First-principles data

formula, system, theory, remark, result
a-Al₂O₃ with an OH site density of 7.2 sites/nm², "reaction O-H* + MoO2Cl2 → O-MoO2Cl* + HCl at a full inhibitor layer of trichloro(propyl)silane (bound by Si(nPr)Cl3 + H* → SiC3H7Cl2* + HCl; 2.7 per nm²), 1.11 nm² surface unit cell, gas-phase pressure of 10 Pa", transition-state theory on ωB97M-V//r2SCAN+rVV10, "not checked against measurements; from a constrained structure, not a true saddle; one patch of a glass that a learned potential made; the slab has a lower form; with estimated vibrations", activation energy for reaction out of the adsorbed state from the Arrhenius equation at 400 °C 0.91 eV; log10[k(400 °C)/s⁻¹] for the adsorbed precursor state reacting 4.6; log10 of the reactive uptake coefficient at 400 °C -7.2
"amorphous SiO₂ with a methylated surface, used as a model of SiOCH, having 2.8 Si-CH₃ and 1.4 OH per square nanometer", "reaction [C5H8O2]H* + RuO4 → [C5H8O2]ORuO2(OH)* at a full inhibitor layer of pivalic acid (bound by tBuCOOH + OH* → C5H9O2* + H2O; 0.7 per nm²), 1.45 nm² surface unit cell, gas-phase pressure of 10 Pa", transition-state theory on ωB97M-V//r2SCAN+rVV10, not checked against measurements; its electronic state is in doubt; one patch of a glass that a learned potential made; the slab may have a lower form; with estimated vibrations, "activation energy for reaction out of the adsorbed state from the Arrhenius equation at 250 °C 1.08 eV; log10[k(250 °C)/s⁻¹] for the adsorbed precursor state reacting 1.2; log kb (base 10, backward reaction, s⁻¹) at 250 °C -16.0; log10 of the reactive uptake coefficient at 250 °C -9.5"
amorphous Si3N4 with 4.3 NH2 and 4.3 NH per nm², "reaction [C5H7O2]* + HfCp2Cl2 → Cl* + [C5H7O2]Hf(C5H5)2Cl (HfCp2Cl2 = dichlorobis(cyclopentadienyl)hafnium) at a full inhibitor layer of acetylacetone (enol) (bound by Hacac + NH2* → C5H7O2* + NH3; 3.4 per nm²), 1.16 nm² cell, gas at 10 Pa", transition-state theory on optB88-vdW//r2SCAN+rVV10, "not checked against measurements; from a constrained structure, not a true saddle; its edge-sharing tetrahedra may be unusually reactive; one patch of a glass that a learned potential made; the slab has a lower form; with estimated vibrations", activation energy for reaction out of the adsorbed state from the Arrhenius equation at 250 °C 5.65 eV; log10[k(250 °C)/s⁻¹] for the adsorbed precursor state reacting -43.1; log10 of the reactive uptake coefficient at 250 °C -52.6
"TiN(111) capped by 1 ML O in the next-layer N positions, with one in three O bearing H", "reaction OH* + H2 → H* + H2O, 0.93 nm² surface unit cell, gas-phase pressure of 10 Pa", transition-state theory on r2SCAN+rVV10, this method missed its lab check on barriers, "activation energy for reaction out of the adsorbed state from the Arrhenius equation at 250 °C 2.65 eV; log10 of the attempt frequency for reaction from the adsorbed state in s⁻¹ at 250 °C 10.5; log10[k(250 °C)/s⁻¹] for the adsorbed precursor state reacting -15.0; log kb (base 10, backward reaction, s⁻¹) at 250 °C -2.2; log10 of the reactive uptake coefficient at 250 °C -27.9"
clean (111) facet of Cu, "reaction [C6H5S]* + HfCl4 → Cl* + [C6H5S]HfCl3 at a full inhibitor layer of benzenethiol (bound by PhSH → C6H5S* + ½ H2; 5.4 per nm²), 1.48 nm² surface unit cell, gas-phase pressure of 10 Pa", transition-state theory on rev-vdW-DF2//r2SCAN+rVV10, "not checked against measurements; a higher saddle may lie on the way; an inhibitor lifts off the surface, over an unknown barrier; from a constrained structure, not a true saddle; with estimated vibrations", "activation energy for reaction out of the adsorbed state from the Arrhenius equation at 250 °C 0.98 eV; log10[k(250 °C)/s⁻¹] for the adsorbed precursor state reacting 3.4; log kb (base 10, backward reaction, s⁻¹) at 250 °C 9.9; log10 of the reactive uptake coefficient at 250 °C -11.1"
clean (110) facet of W, "reaction SiMe3(NMe2) → C5H14NSi* + H* (by C-H scission; SiMe3(NMe2) = (dimethylamino)trimethylsilane), 1.13 nm² surface unit cell, gas-phase pressure of 10 Pa", transition-state theory on r2SCAN+rVV10, this method missed its lab check on sticking probabilities, "activation energy for reaction out of the adsorbed state from the Arrhenius equation at 250 °C 0.21 eV; log10 of the attempt frequency for reaction from the adsorbed state in s⁻¹ at 250 °C 12.1; log10[k(250 °C)/s⁻¹] for the adsorbed precursor state reacting 10.0; log kb (base 10, backward reaction, s⁻¹) at 250 °C -1.4; log10 of the reactive uptake coefficient at 250 °C 0.0"
clean (0001) facet of Ru, "reaction Ru(cymene)(chd) → Ru(cymene)* + chd* (Ru(cymene)(chd) = (1,3-cyclohexadiene)(p-cymene)ruthenium) at a full inhibitor layer of (dimethylamino)trimethylsilane (bound by SiMe3(NMe2) → SiC5H14N* + ½ H2; 1.9 per nm²), less one molecule per cell,, 1.57 nm² surface unit cell, gas-phase pressure of 10 Pa", transition-state theory on r2SCAN+rVV10, not checked against measurements; a spectator ligand has slipped on or left its metal; an unconfirmed saddle; with estimated vibrations, "activation energy for reaction out of the adsorbed state from the Arrhenius equation at 250 °C 1.63 eV; log10 of the attempt frequency for reaction from the adsorbed state in s⁻¹ at 250 °C 13.1; log10[k(250 °C)/s⁻¹] for the adsorbed precursor state reacting -2.6; log kb (base 10, backward reaction, s⁻¹) at 250 °C 1.6; log10(r_fwd / s⁻¹) per site at 250 °C, reverse reaction neglected -2.6"
m-ZrO₂(1̄11) hydroxylated with 4.5 bridging OH nm⁻², "reaction O-H* + Ru(EtCp)2 → O-Ru(EtCp)* + EtCpH (Ru(EtCp)2 = bis(ethylcyclopentadienyl)ruthenium) at a full inhibitor layer of butanal (bound by butanal + H* → C4H9O*; 3.0 per nm²), less one molecule per cell,, 1.33 nm² surface unit cell, gas-phase pressure of 10 Pa", transition-state theory on ωB97M-V//r2SCAN+rVV10, not checked against measurements; an unconfirmed saddle; with estimated vibrations, activation energy for reaction out of the adsorbed state from the Arrhenius equation at 250 °C 2.74 eV; log10[k(250 °C)/s⁻¹] for the adsorbed precursor state reacting -13.9; log10 of the reactive uptake coefficient at 250 °C -20.6